DFT results

Calculations on one Br atom captured by the Al monovacancy in CoAl in Pm-3m, No. 221 (Br next to 8 Co and 6 Al) with DFT (r2SCAN) (remark: run without spin, though r2SCAN would give the crystal moments) yield a Bader charge of Br of -0.49 e and a Bader volume of Br of 15.2 Å³.

With r2SCAN on r2SCAN+rVV10 geometries, we obtain for a Br atom (no bond to the surface; accepting 4 H bonds from N) of reacted HBr (split into Br (with no bond to the surface) and H (on N)) on AlN(10-10) with one NH2 on each surface Al atom and one H on each surface N atom (coverage 1.08 per nm²) (remark: other products may be lower) a Bader charge of Br (ground state) of -0.76 e, a Bader charge of Br (with the core hole, counting its charge) of 0.04 e and an adsorbate's gain of Bader electrons with the core hole (which overstates the charge transfer) of 0.20.

Calculations on one bromine atom introduced into the amorphous Ta2N structure (in one cell, at the highest saddle of the easiest endless path, with nearby atoms Ta 2.47, Ta 2.51, Ta 2.52, Ta 2.56, Ta 2.58, Ta 2.76 Å away) with DFT (r2SCAN) (remark: a learned potential made the glass) yield a Bader charge of Br of -0.97 e, a rough partial volume of Br of 26.6 Å³ and a largest displacement of a host atom (one of Ta) of 0.92 Å.

With r2SCAN on r2SCAN+rVV10 geometries, we obtain for a Br atom (in Br3Zr; bonded to Zr) of the adsorbed product of the step O-H* + ZrBr4 → O-ZrBr3* + HBr on monoclinic ZrO2(-111) hydroxylated to 4.5 bridged OH groups/nm² (coverage 0.75 per nm²) (remark: the product may have lower forms) a Bader charge of Br (ground state) of -0.64 e, a Bader charge of Br (with the core hole, counting its charge) of 0.09 e and an adsorbate's gain of Bader electrons with the core hole (which overstates the charge transfer) of 0.22.

Calculations on interstitial Br (Br_i) diffusion in Ni2Al3 in P-3m1, No. 164 (at rest Br takes a site of Ni and pushes that atom out, at the highest saddle for diffusion in three dimensions, Br next to 5 Ni and 4 Al, host Al/Ni displaced off the lattice sites) with DFT (r2SCAN) yield a Bader charge of Br of -0.67 e and a Bader volume of Br of 19.4 Å³.

Calculations on Br trapped at a vacancy of Ti in TiSi in Pnma (Br next to 4 Si and 4 Ti, host Si displaced off the lattice sites) with DFT (r2SCAN) yield a Bader charge of Br of -0.80 e and a Bader volume of Br of 20.2 Å³.

With r2SCAN on r2SCAN+rVV10 geometries, we obtain for a Br atom (bonded to Hf, and to Ti of the surface; one of 4 alike) of intact adsorbed HfBr4 on OH-terminated anatase TiO2(001) (4.7 terminal OH nm⁻²) (coverage 0.78 per nm²) (remark: the real surface's full reconstruction is left out) a Bader charge of Br (ground state) of -0.59 e, a Bader charge of Br (with the core hole, counting its charge) of 0.07 e, an adsorbate's gain of Bader electrons with the core hole (which overstates the charge transfer) of 0.30 and a range of the initial-state Br 3d5/2 shifts over the like atoms (highest less lowest) of 0.22 eV.